Task: estimate the r2SCAN result for a Ga atom (neighbours O at 1.89, 1.93, 1.93 and 2.14 Å; H at 1.65 Å; nearest metal Ga at 2.89 Å; 1.65 Å from the defect) at an O vacancy holding one H (charge +1; as H on metal; the missing O was bonded to 1 In and 2 Ga; nearest metals Ga at 2.0 Å, In at 2.1 Å, Ga at 3.0 Å, Ga at 3.1 Å and Ga at 3.6 Å) in non-crystalline In-Ga oxide of metal composition In:Ga = 1:5 (remark: such values missed their lab check; a learned potential made the glass; the sign means little, as η is near 1).
Answer: C_Q (e²qQ/h) of ⁷¹Ga 19.0 MHz and electric field gradient asymmetry parameter 0.85